DFT results

Q: What does r2SCAN+rVV10 give for a free-standing (110) film of 11 cation layers cut from zinc blende (F-43m) ZnO (indices defined for lattice constants 4.5, 4.5, 4.5 Å, nothing adsorbed) (remark: not checked against measurements)?
A: The surface stress f along the 3.21 Å cell axis (f > 0 for tension) is -1.56 N/m, the in-plane surface stress normal to the 3.21 Å lattice vector (positive = tensile) is -0.19 N/m and the absolute shear surface stress along the 3.21 Å lattice vector is 0.00 N/m.